Calculated properties

mTASK run on Na₂AcLuSe₄ (space group P2/m, No. 10) finished: calculated Eg^dir = 3.750 eV
M05-2X run on SrCuBiS₃ (space group Cmcm, No. 63) finished: calculated Eg^dir = 4.773 eV
PBEsol+D3 run on SiSSe (space group Cmmm, No. 65) finished: calculated Eg^dir = 1.944 eV
PBE0 run on beta-Si₃N₄ (space group P6₃/m, No. 176) finished: calculated Eg^dir = 6.807 eV [measured: Si3N4 (γ, spinel, Fd-3m): band gap 5.05 eV (direct)]